Computed values

Task: estimate the SevenNet-0 (machine-learned potential) result for LaLiIn5 (P4/mmm, #123).
Answer: K_0 42 GPa

Task: estimate the r²SCAN result for Sc3Pd2Cu (P-3m1, #164) (on the lattice of Sc3Au2Cu).
Answer: K_0 86 GPa

Q: What does PET-OMat-S (machine-learned potential) give for SnPb4S3Se2 (I4/mmm, #139)?
A: The K_0 is 48 GPa.

Task: estimate the LDA result for Ag2Co5Cu (Cmmm, #65).
Answer: K_0 208 GPa

Task: estimate the AM05 result for MgCd2ZnS4 (P-42m).
Answer: K_0 63 GPa

Task: estimate the PET-MAD-S 1.6 (machine-learned potential) result for Al2SnN (P63/mmc, #194) (remark: doubtful: it relaxed to a cell whose proportions differ from the given one's by over 8%).
Answer: K_0 102 GPa

Q: What does rVV10 give for C7H6BrN3O4S2 (P1) (remark: doubtful: the cell isn't fully relaxed)?
A: The K_0 is 21 GPa.

Task: estimate the PBEsol result for Nb2Mn3Pd (P63/mmc, #194).
Answer: K_0 254 GPa

Task: estimate the PBEsol result for HfV4Mo (Cmmm, #65) (on the lattice of TiV4Mo).
Answer: K_0 227 GPa

Q: What does PET-MAD-S 1.6 (machine-learned potential) give for Ba4W2SO7 (C2/m, #12)?
A: The K_0 is 115 GPa.

Q: What does r²SCAN give for Ta3Ag (Cmmm, #65) (at 8 GPa)?
A: The K_0 is 210 GPa.

Task: estimate the SevenNet-l3i5 (machine-learned potential) result for WMo2CrC4 (Cm, #8).
Answer: K_0 352 GPa

Task: estimate the r²SCAN result for KGaSiS4 (I-4, #82).
Answer: K_0 29 GPa

Task: estimate the PET-OMat-S (machine-learned potential) result for LiCrSe2 (R-3m, #166).
Answer: K_0 50 GPa

Task: estimate the MACE-MPA-0 (machine-learned potential) result for CoAu2SnIn (P3m1, #156).
Answer: K_0 80 GPa

Q: What does r²SCAN give for Cd2GeO4 (I-42d, #122)?
A: The K_0 is 84 GPa.

Task: estimate the PET-OMat-S (machine-learned potential) result for Ni2RhAl4 (R-3m, #166).
Answer: K_0 138 GPa

Task: estimate the PET-OMat-S (machine-learned potential) result for Ni5PbAs (P4/mmm).
Answer: K_0 146 GPa

Task: estimate the MACE-MPA-0 (machine-learned potential) result for YSc2SnC (P4/mmm).
Answer: K_0 91 GPa

Q: What does PBEsol give for TaPd (P4/mmm, #123)?
A: The K_0 is 230 GPa.

Task: estimate the PBEsol result for LaCu5 (F-43m).
Answer: K_0 114 GPa

Q: What does PET-OMat-S (machine-learned potential) give for Ba6Mn2N6O (R-3, #148)?
A: The K_0 is 49 GPa.

Task: estimate the MACE-MPA-0 (machine-learned potential) result for BaYLiS3 (P21/m).
Answer: K_0 46 GPa

Task: estimate the PET-OMAD-S+D3(BJ) (machine-learned potential) result for Sr3Ca3As4Sb2 (P-62m).
Answer: K_0 45 GPa

Q: What does HSE06 give for IrRh6Zn (P4/mmm)?
A: The K_0 is 270 GPa.

Q: What does PBEsol give for MgScAlHfO6 (R3, #146)?
A: The K_0 is 186 GPa.

Task: estimate the PET-MAD-S 1.6 (machine-learned potential) result for Ag5Au3 (P4/mmm, #123).
Answer: K_0 96 GPa

Q: What does MACE-MPA-0 (machine-learned potential) give for Co5Ni3 (I-4m2, #119)?
A: The K_0 is 220 GPa.

Task: estimate the PET-OMat-S (machine-learned potential) result for Ti3Ag2Al (P4/mmm).
Answer: K_0 105 GPa

Task: estimate the r²SCAN result for V3MoC4 (P4/mmm, #123) (on the lattice of V3CrC4).
Answer: K_0 420 GPa

Task: estimate the r²SCAN result for Lu2Ni2O7 (Fd-3m, #227) (remark: doubtful: two programs disagree under PBEsol).
Answer: K_0 219 GPa

Task: estimate the r²SCAN+rVV10 result for HfNbSnS6 (R3).
Answer: K_0 36 GPa